Crystal	Symmetry	System	Functional	Result
Mo2Rh5Co	Amm2	neutral Mo vacancy (site 2 of 2), 32-atom cell	r2SCAN	density of states N(E) averaged over approximately EF ± 0.4 eV 0.757 states/eV per atom; spin polarization near the Fermi level -3.91 %; total spin magnetic moment of the cell 7.557 μB; maximum spin magnetic moment on a single atom 1.923 μB
La8AsTe4S3	R-3m, rhombohedral	neutral V_La defect (next to 3 S and 3 Te), 32-atom supercell	HSE06	density of states N(E) averaged over approximately EF ± 0.4 eV 0.353 states/eV per atom
SrAuAl4Ge2	R-3m	neutral Sr vacancy, 32-atom cell	vdW-DF3-opt2	density of states N(E) averaged over approximately EF ± 0.4 eV 0.283 states/eV per atom
tantalum niobium vanadium carbide (Ta3NbV2C6)	P4mm, tetragonal	Zr_V defect (site 1 of 2), 1 in every 8 substituted	r²SCAN+SOC	density of states N(E) averaged over approximately EF ± 0.4 eV 0.384 states/eV per atom